Simulation summary

Crystal	Space group	System	Theory	Remark	Specific surface energy [J m-2]
NiCoFe2	P4/mmm, no. 123	(102) slab	DFT-r2SCAN	-	2.2
WTc4	I4/m	(312) surface	DFT-r2SCAN	-	2.8
Pd5CoSi2	P-1, no. 2	(101) slab	DFT-r2SCAN	-	1.6
GdFeO3-type ZrBaS3	-	(101) slab	r2SCAN+rVV10	may be polar	0.8
Bi3PtSr3Fr5	Pmn21, no. 31	(031) slab	r2SCAN+rVV10	perhaps lowered by a distortion	0.4
Nb2Ti7Mn2N9	I4/mmm, no. 139	(001) slab	DFT-r2SCAN	-	1.3
PbS2	P-3m1, no. 164	(0001) slab	r2SCAN+rVV10	-	0.2
FeTe2	Pa-3, no. 205	(211) slab	DFT-r2SCAN	-	0.4
Fe4CaAs12 skutterudite	-	(301) slab	DFT-r2SCAN	-	1.1
AcFeNi2	R-3m	(10-17) surface	DFT-PBEsol	-	1.5
VNa3H6	P21/c, no. 14	(10-1) slab	r2SCAN+rVV10	perhaps lowered by a distortion	0.5
Zr5Pb3O	P63/mcm	(10-11) surface	DFT-r2SCAN	-	1.3
Cs8CrO5N9F	P1, no. 1	(01-1) slab, spin-restricted	r2SCAN+rVV10	perhaps lowered by a distortion	0.3
Sn7GaV14Nb10H2	Pmmm, no. 47	(012) slab	DFT-r2SCAN	-	1.9
In3Pd2Co4Hf3	I4/mmm, no. 139	(114) slab	DFT-r2SCAN	-	2.0
VTiSr2N4	P4mm, no. 99	(115) slab	DFT-r2SCAN	may be polar	1.2